CaMgAuAl in C2/m, no. 12 by HSE12s → calculated band gap 0.0 eV
BeCdGe₂As₄ in I-4, no. 82, Sb_Ge (site 1 of 2), 1 out of 10 by r²SCAN → lattice constant a 5.698 Å, lattice constant c 11.25 Å, mean distance from the doped site to its 4 nearest neighbours 2.698 Å, change in volume per atom 1.754 %
In2Al3P2As3 in Imm2, neutral As-on-P antisite (next to 4 Al), 30-atom cell, from the pure elements by HSE06 (remark: doubtful: it includes the strain energy of another functional's geometry) → defect formation energy 0.1 eV
ordered Mg₀.₂₅Cd₀.₇₅Te in I-42m, no. 121 by HSE06 → calculated widest gap near the Fermi level 1.941 eV, calculated gap between filled and empty levels 1.941 eV
YbAuSb in P63mc, (10-10) surface, 8.1 Å film by r²SCAN → work function 4.1 eV
bixbyite In₂O₃ by optB88-vdW (remark: doubtful: it includes the strain energy of another functional's geometry) → energy of formation -1.8 eV/atom; vs measured: formation enthalpy -930.9 kJ/mol (298 K)
delafossite YCuO₂ in R-3m, no. 166, Hg_Cu, 1 out of 7 by r2SCAN+rVV10 → substitution energy 1.6 eV
Sr₂IrO₃, (100) slab, ~7 Å thick, indexed on the ordered crystal's axes, outermost Ir replaced by Cu by r²SCAN → density of states within about 0.2 eV of the Fermi level 0.251 states/eV per atom
CrCo5 in C2/m by PBEsol+SOC (remark: doubtful) → net moment 0.7 μB/atom
InBNP in Cm, no. 8, (010) slab, 6.0-Å-thick slab by HSE06 → calculated band gap 1.6 eV
MnCo₂NiPt₄ in Fmm2, no. 42 by r²SCAN → net moment 1.3 μB/atom
Y₂ScIrGa₃Sn₂ in Amm2, no. 38 by PET-MAD-S 1.6 (machine-learned potential) → bulk modulus 75 GPa